DFT results

With r2SCAN+rVV10, we obtain for the band of the antisymmetric Si-H stretch of SiH3 bonded to Si (4 modes per cell) at the reacting site after the step Si2H6(g) → SiH3* + SiH3* (at an adatom and the nearest rest atom (bare Si and bare Si)) on clean Si(111)-2×2 with adatoms (1.5 nm² supercell) (remark: not checked against measurements; this method's intensities are noisy on Si and Ge, and weak ones by twofold or more; the product may have lower forms) an infrared intensity per cell for polarization perpendicular to the surface of 1.1 km/mol.